Simulation summary

## rock-salt SrS in Fm-3m, +1.5% [001]/[110] shear strain
PBE+SOC results
direction-averaged hole mass mh (harmonic mean): 0.540 m0

## B3 AlP, at 0.5 GPa
PBE results
direction-averaged hole mass mh (harmonic mean): 0.353 m0

## LiF
PBE+D3 results
remark: doubtful
direction-averaged hole mass mh (harmonic mean): 2.349 m0

## cubic BAs in F-43m, at 2.5 GPa
GFN1-xTB (tight binding) results
direction-averaged hole mass mh (harmonic mean): 0.203 m0

## rock-salt CaSe in Fm-3m, +2.25% uniaxial strain along [001], other dimensions held
PBEsol results
direction-averaged hole mass mh (harmonic mean): 0.382 m0
strain energy Es: 4.178 meV per atom
stress along the uniaxial loading direction (positive for tension): 2.315 GPa

## cubic Sr4SeS3 in Pm-3m
PBEsol results
direction-averaged hole mass mh (harmonic mean): 0.461 m0
VRH shear modulus G: 33.08 GPa
Young's modulus (Voigt–Reuss–Hill average): 81.60 GPa
maximum phonon frequency at Γ (simulation cell): 200.1 cm-1
alloy formation enthalpy from the Fm-3m parent compounds SrS and SrSe: 11.06 meV per atom
Poisson's ratio (Hill): 0.233

## trigonal ScYAlN3 in P3m1
PBE results
direction-averaged hole mass mh (harmonic mean): 0.420 m0

## zinc-blende SiGe, biaxially strained by -0.5% in the (001) plane
GFN1-xTB (tight binding) results
direction-averaged hole mass mh (harmonic mean): 0.211 m0
strain energy Es: 0.423 meV per atom
avg. in-plane stress (+ = tension): -0.584 GPa

## rock-salt NaBr
r2SCAN results
direction-averaged hole mass mh (harmonic mean): 1.041 m0

## cubic Hf3TiNi4Sn4 in P-43m
PBEsol results
direction-averaged hole mass mh (harmonic mean): 0.654 m0
VRH shear modulus G: 81.28 GPa
Young's modulus (Voigt–Reuss–Hill average): 204.2 GPa
maximum phonon frequency at Γ (simulation cell): 245.5 cm-1
alloy formation enthalpy from the F-43m parent compounds HfNiSn and TiNiSn: 7.696 meV per atom
Poisson's ratio (Hill): 0.256

## SnSiO4 in I-4, on the lattice of GeSiO4
LDA results
direction-averaged hole mass mh (harmonic mean): 2.763 m0

## β-cristobalite SiO2 in I-42d
PBE+D3 results
direction-averaged hole mass mh (harmonic mean): 3.249 m0

## tetragonal SrZnAsF in P4/nmm
PBEsol results
remark: doubtful
direction-averaged hole mass mh (harmonic mean): 0.339 m0

## cassiterite (SnO2), at 4 GPa
GLLB-SC results
direction-averaged hole mass mh (harmonic mean): 1.646 m0

## tetragonal RbLiSe in P4/nmm
PBEsol results
direction-averaged hole mass mh (harmonic mean): 0.881 m0
VRH shear modulus G: 14.39 GPa
Young's modulus (Voigt–Reuss–Hill average): 35.93 GPa
second-order elastic constant C11: 47.19 GPa
second-order elastic constant C12: 11.13 GPa

## rhombohedral MgInAlO4 in R3m
PBEsol results
direction-averaged hole mass mh (harmonic mean): 2.518 m0
VRH shear modulus G: 67.57 GPa
Young's modulus (Voigt–Reuss–Hill average): 178.7 GPa
second-order elastic constant C11: 255.5 GPa
second-order elastic constant C12: 132.1 GPa

## Ga2AlN3 in P3m1
PBE results
direction-averaged hole mass mh (harmonic mean): 0.448 m0

## hexagonal ZnTe in P6_3mc, at 3 GPa
GLLB-SC results
direction-averaged hole mass mh (harmonic mean): 0.278 m0
observed: ZnTe (zinc blende, F-43m) at ambient pressure: hole mass = 0.6 m_e (single value)

## trigonal MgZnO2 in P3m1, [0001] axis strained uniaxially by +4.5%
PBEsol+D3 results
remark: doubtful
direction-averaged hole mass mh (harmonic mean): 0.756 m0

## zinc-blende SiC, biaxially strained by -3.6% in the (001) plane
LDA results
direction-averaged hole mass mh (harmonic mean): 0.540 m0
strain energy Es: 39.37 meV per atom
avg. in-plane stress (+ = tension): -18.22 GPa
observed: unstrained SiC (3C, F-43m): hole mass = 0.45 m_e

## α-GeTe in R3m, biaxially strained by -1% in the (0001) plane
GLLB-SC results
direction-averaged hole mass mh (harmonic mean): 0.219 m0
observed: GeTe (R3m): hole mass = 0.3 m_e (2e+20 carriers per cm³, density-of-states)

## tetragonal ZnInGaSe4 in I-4
mBJ results
direction-averaged hole mass mh (harmonic mean): 0.405 m0

## AlN
r2SCAN results
direction-averaged hole mass mh (harmonic mean): 0.699 m0

## half-Heusler TiPdSn
LDA results
direction-averaged hole mass mh (harmonic mean): 0.911 m0